Quantum ESPRESSO (PBE, equivalent core) predicts that a dimerized surface with H–Si–CH₂–Si–F units has a Si(2p) core-electron binding energy shift at the right atom of 1.44 eV.

VASP (PBE, initial state) gives the Cl-Si(O)-Si-Br dimer (+0.9% strain) a Si(2p) core-electron binding energy shift at the right atom of 0.45 eV.